Computed values

With r²SCAN, we obtain for the (100) facet of ordered MnSi0.5Ge0.5 in No. 4 (13.8 Å film) (remark: doubtful: it includes the strain energy of another functional's geometry) a specific surface energy of 1.3 J/m2.